Computed values

crystal & space group & case & observed & method & remark & formation energy [eV atom⁻¹] \\
\hline
monoclinic NbAl6 & C2/m, monoclinic & - & - & RPA@r²SCAN & doubtful: it includes the strain energy of another functional's geometry & -0.11 \\
monoclinic HfGeO4 & C2/m, monoclinic & - & - & DFT-LDA & doubtful: it includes the strain energy of another functional's geometry & -2.81 \\
tetragonal PtNi4Al5 & P4/m, tetragonal & - & - & SevenNet-l3i5 (machine-learned potential) & - & -0.72 \\
rhombohedral IrNi3Ag4 & R3m, rhombohedral & - & - & GGA-PBEsol & - & 0.26 \\
tetragonal MgAl2Ga & I-4m2, tetragonal & - & - & r2SCAN meta-GGA & - & 0.00 \\
monoclinic InAl2As2Sb & Cm, monoclinic & - & - & r²SCAN+SOC & - & -0.43 \\
Cs4Ag2AsBi & Amm2 & - & - & HSE06 hybrid DFT & - & -0.40 \\
MgHgBeS3 & P3m1 & - & - & GGA-PBEsol & - & -0.78 \\
LaAg2O4 & I41/a & - & - & r2SCAN meta-GGA & - & -1.53 \\
Ga4Al3As7 & P1 & - & - & SevenNet-0+D3(BJ) (machine-learned potential) & - & -0.37 \\
trigonal HgZn5Te6 & P3m1, trigonal & - & - & r2SCAN meta-GGA & - & -0.49 \\
hexagonal LaGe & P6_3/mmc, hexagonal & started as NiAs type & - & GGA-PBEsol & - & -0.46 \\
triclinic K2AlGaSe4 & P1, triclinic & - & - & AM05 & doubtful: it includes the strain energy of another functional's geometry & -1.08 \\
trigonal CdSnBr6 & P-3, trigonal & - & - & r2SCAN meta-GGA & - & -0.93 \\
orthorhombic ScGeNO2 & Imma, orthorhombic & - & - & HSE06 hybrid DFT & doubtful: it includes the strain energy of another functional's geometry & -1.78 \\
orthorhombic FeRhO4 & Imm2, orthorhombic & - & - & r2SCAN meta-GGA & doubtful & -1.15 \\
orthorhombic Pt3Cu7 & Amm2, orthorhombic & - & - & MACE-MPA-0 (machine-learned potential) & - & -0.11 \\
orthorhombic Nb2O5 & Pnma, orthorhombic & - & Nb2O5 (high-temperature form, P2/m): formation enthalpy -454 kcal/mol (298 K) & GGA-PBEsol & - & -2.67 \\
trigonal CuTiF6 & P-31c, trigonal & - & - & GGA-PBEsol & - & -2.65 \\
CuZnScO3 & P3m1 & - & - & r²SCAN+D3(BJ) & - & -2.07 \\
cubic Cu2ZnO4 & Fd-3m, cubic & - & - & GGA-PBEsol & doubtful: the run may have ended in a false, metastable or unconverged electronic or spin state & -0.71 \\
monoclinic Lu4GeAsSe2 & P2/m, monoclinic & - & - & HSE06 hybrid DFT & doubtful: it includes the strain energy of another functional's geometry & -1.64 \\
tetragonal Mo2Ru3 & I4/mmm, tetragonal & - & - & MACE-MPA-0 (machine-learned potential) & - & 0.27 \\
orthorhombic Au7AgCuSn3 & Imm2, orthorhombic & - & - & LAK & doubtful: it includes the strain energy of another functional's geometry & 0.12 \\
trigonal ScInPbCl6 & P312, trigonal & - & - & WC & - & -1.74 \\
Li4Ge2S5O & Cm & - & - & r2SCAN meta-GGA & - & -1.12 \\
cubic LiSbF6 & Fm-3m, cubic & - & - & HSE06 hybrid DFT & doubtful: it includes the strain energy of another functional's geometry & -2.62 \\
orthorhombic CsCaClBr2 & Cmcm, orthorhombic & - & - & DFT-LDA & - & -2.35 \\
cubic TiCuFeAl & F-43m, cubic & - & - & HSE06 hybrid DFT & - & 0.00 \\
triclinic C7H5NO5 & P-1, triclinic & - & - & HSE06+D3(BJ) & doubtful: it includes the strain energy of another functional's geometry & -0.41 \\
monoclinic LiC2S2 & C2/m, monoclinic & - & - & GGA-PBEsol & - & -0.08 \\
trigonal KMoOsO6 & P-31m, trigonal & - & - & r2SCAN meta-GGA & - & -1.67 \\